Within r2SCAN+rVV10, a surface Ru atom (bonded to O and 9 Ru, and to Br of the adsorbate; 1.1 Å below the adsorbate-free surface's top heavy atom; one of 2 alike) beside intact adsorbed TiBr4 on Ru(0001) with one hcp-bound O atom per four top-layer Ru atoms (2×2 periodicity) (at a coverage of 0.99/nm²) (remark: partly dissociated, with a bond stretched by over 18%; at best metastable, as a reacted form is lower; a bond of the surface opens) is found to have a bond length Ru-O of 2.02 Å, a shortest bond length Ru-Ru of 2.58 Å, a longest bond length Ru-Ru of 2.84 Å and a bond length Ru-Br (to the adsorbate) of 2.61 Å.